compound; system; theory; remark; result
shorted FeCAP made of (111)-oriented Pca21 Hf0.5Zr0.5O2 and Ru(0001) electrodes; 6 cation planes thick, ordered alloy, hcp Ru strained to fit the film, abrupt single-domain model, polarization counted from cubic fluorite, with 1/2 N added for each outermost cation at its top interface, polarized toward the top interface, planes counted from the interface that the polarization points away from; r2SCAN+rVV10; not checked against measurements; "local density of states at the Fermi energy in cation plane 1 0.077 per eV per cation; local density of states at the Fermi energy in cation plane 2 0.0044 per eV per cation; local density of states at the Fermi energy in cation plane 3 0.00021 per eV per cation; local density of states at the Fermi energy in cation plane 4 0.00014 per eV per cation; local density of states at the Fermi energy in cation plane 5 0.0029 per eV per cation; local density of states at the Fermi energy in cation plane 6 0.059 per eV per cation"
gaseous Rh(Me-amd)2⁺; singlet, cation of: bis(N,N'-dimethylacetamidinato)rhodium; r2SCAN-D4//ωB97X-D3(BJ); a ground state's spin is unsure; Eel(S = 1) − Eel(S = 0) 0.16 eV
a (100) superlattice of rutile TiO2 and SnO2; 3 and 3 cation planes in turn, stress-free, space group P2; r2SCAN+rVV10; not checked against measurements; "O contribution to the valence band maximum 0.99; fraction of Ti character at the bottom of the conduction band 0.67; fraction of O character at the bottom of the conduction band 0.18; fraction of Sn character at the bottom of the conduction band 0.15"
surface reaction CH2C(C)CH2(ads) → CH2CC(ads) + CH2(ads) on Mo/N-terminated β-Mo2N(001); -; rev-vdW-DF2; "this method missed its lab check; the program warned about an electronic state"; intrinsic activation energy of the surface step, from the adsorbed reactant 1.59 eV